Simulation summary

fluorinated wurtzite ZnO(0001) at a bridging F density of 5.6 per square nanometre, etch step *ZnF + HCl(g) → *ZnF-Cl + H (on 1 F), where Cl is shared with Zn (HCl splitting its H-Cl bond), initial Zn coordination: O at 1.93, O at 1.93, O at 1.94, F at 2.07 Å, lateral cell area 1.08 nm²
functional: r2SCAN+rVV10
remark: the polar slab has an unscreened field
highest occupied level of the slab (before the step, relative to vacuum): -6.82 eV
lowest unoccupied level of the slab (before the step, relative to vacuum): -5.23 eV
change in the cell's outward dipole (with the products adsorbed, from the surface before the step): -0.07 e Å

ScAl (Pm-3m, #221), freestanding 0.47-nm-diameter nanowire oriented along the [100] direction, modeled as a periodic Al2Sc cell of 3 atoms
functional: r2SCAN
remark: not checked against measurements; the relaxation wasn't fully converged; magnetic here, unlike the bulk, perhaps spuriously
excess energy over the bulk crystal (0 K, surplus atoms referred to Al metal): 1.688 eV/atom
excess energy per nominal surface area (0 K, surplus atoms referred to Al metal): 1.64 J/m²

LiF (100) surface, ligand transfer F* + SiBr(CH3)3 → Br* + SiF(CH3)3, which hands Br to a top Li atom (originally bonded to 5 F), surface unit cell of 1.18 nm²
functional: transition-state theory on HSE06-D3(BJ)//r2SCAN+rVV10
remark: r2SCAN+rVV10 missed its lab check on barriers; the products lie above the transition state
log10 of the rate constant of crossing the barrier in s⁻¹ (from the adsorbed state, 150 °C): -3.0
log10 of the rate constant of crossing the barrier in s⁻¹ (from the adsorbed state, 250 °C): 0.0
log10 of the rate constant of crossing the barrier in s⁻¹ (from the adsorbed state, 350 °C): 2.0

amorphous multicomponent oxide with In, Ga and Zn cations in a mole ratio of 1:1:2, mean spectrum of 8 random O atoms, pristine, quenched model 7, 1 eV broadening, energies calibrated against the measured ZnO peak
functional: r2SCAN with half a core hole
remark: such values missed their lab check; a learned potential made the glass
onset of the O K-edge absorption (where the cross-section reaches 0.25 Mb): 531.93 eV
centroid of the O K-edge absorption (over 528 to 548 eV): 538.97 eV
peak energy of the O K-edge absorption (1st of 2 peaks): 534.8 eV
peak energy of the O K-edge absorption (2nd of 2 peaks): 537.9 eV

wurtzite AlN (P63mc, #186), Ge–Zr complex (Ge_Al–Zr_Al), charge +1, spin 1/2, about Cs symmetry, nucleus: N with 1 Ge at 1.85 Å, 2 Al at 1.91 Å and 1 Zr at 2.24 Å, 2.24 Å from the atom with the most spin
functional: HSE06
remark: this charge is never the stable one
quadrupole coupling eQVzz/h of ¹⁴N: 1.97 MHz
field-gradient asymmetry η: 0.45
net spin on the atom (in its Voronoi cell): 0.050 electrons
net p spin on the atom (in its PAW sphere): -0.007 electrons

amorphous multicomponent oxide with In, Ga and Zn cations in a mole ratio of 1:2:1, O atom (bonded to 1 In, 2 Ga and 1 Zn at 1.87 to 2.25 Å), sample 6, generated by quenching, no defect introduced
functional: r2SCAN with semicore states
remark: such values missed their lab check; a learned potential made the glass
quadrupole coupling C_Q of ¹⁷O: 1.64 MHz

α-cristobalite SiO2(101) at a surface chlorine coverage of 4.9 nm⁻², Al atom (in C2H6Al; bonded to 2 C, and to Cl of the surface) of reacted AlMe3 (split into C2H6AlCl (with Cl from the slab, with no bond to the surface) and CH3 (on Si)), coverage 0.61 × 10¹⁴ cm⁻²
functional: r2SCAN on r2SCAN+rVV10 geometries
remark: other products may be lower
Bader charge of Al (ground state): 2.28 e
Bader charge of Al (with the core hole, counting its charge): 2.31 e
adsorbate's gain of Bader electrons with the core hole (which overstates the charge transfer): 0.36

perovskite BaTiO3 supercell of 8 formula units with 1 Ti replaced by Zn and another 2 by Nb, lowest-energy configuration found, zero stress, space group Cm, pseudocubic axes with a ≤ b ≤ c
functional: PBEsol
remark: not checked against measurements; includes local shifts around the defects
mean polar displacement of Ti along a: 0.066 Å
mean polar displacement of Ti along b: 0.111 Å
mean polar displacement of Ti along c: 0.111 Å

4H-SiC, C–vacancy complex (C_Si–V_Si), energetically preferred configuration in each charge state
functional: r2SCAN
remark: the spin is unsure; its two charges lie on unlike sites or axes; not checked against measurements
transition level above valence band (0/-1): 1.06 eV
pressure coefficient of the transition level's height above the valence band (0/-1): -1 meV/GPa
pressure coefficient of the transition level's depth below the conduction band (0/-1): 3 meV/GPa

amorphous multicomponent oxide with In, Ga and Zn cations in a mole ratio of 2:1:3, O atom (neighbours Zn at 2.08 Å (which has 4 O), In at 2.11 Å (4 O), In at 2.11 Å (5 O), In at 2.35 Å (6 O); 1.98 Å from the defect) at an O vacancy (charge +2; the missing O was bonded to 2 In and 2 Zn; nearest metals Zn at 2.1 Å, In at 2.3 Å, In at 2.3 Å, Zn at 2.4 Å and Zn at 3.5 Å)
functional: LAK ΔSCF on r2SCAN geometries
remark: not checked against measurements; a learned potential made the glass; without the cell's charged background, about 0.2 eV higher per unit of positive charge
core-level O 1s binding-energy shift (relative to its element's mean in the defect-free film): -0.04 eV

MgZnO2 (Pmc21) with Si on 3.12% of the Zn sites (6.6×10²⁰ cm⁻³), ordered alloy, periodic array of neutral dopants, at the undoped r2SCAN lattice, no spin-orbit coupling
functional: r2SCAN
remark: the same calculation in HSE06 missed its lab check
optical effective mass along a (undoped host with as many electrons in rigid bands): 0.496 m_e
optical effective mass along b (undoped host with as many electrons in rigid bands): 0.516 m_e
optical effective mass along c (undoped host with as many electrons in rigid bands): 0.505 m_e

transition state of the gas-phase ligand exchange Ni(CH2CHCH2)Cp + In(CH3)3 → Ni(CH3)Cp + In(CH2CHCH2)(CH3)2, singlet-state reaction
functional: ωB97X-D3(BJ)
magnitude of the imaginary frequency: 206 cm-1
Ni-In distance (additional bond between the two reactants): 2.56 Å
Ni-In Mayer bond order (additional bond between the two reactants): 0.23
C-In distance (additional bond between the two reactants): 2.86 Å
C-In Mayer bond order (additional bond between the two reactants): 0.17
total Hirshfeld charge on the first reactant's atoms: 0.01 e